Simulation summary

Formula & Symmetry & Case & Functional & Lattice thermal conductivity [W/(m K)] & Isotopically pure lattice thermal conductivity [W/(m K)] & Lattice thermal conductivity in 100 nm grains [W/(m K)] & Lattice thermal diffusivity [mm²/s] & Isochoric heat capacity [MJ/(m³ K)] & Heat capacity weighted anharmonic linewidth percent of frequency \\
\hline
Sc$_5$AgS$_8$ & F$\bar{4}$3m & at a temperature of 600 K & r²SCAN & 1.6 & 1.6 & 1.2 & 0.87 & 1.83 & 3.8 \\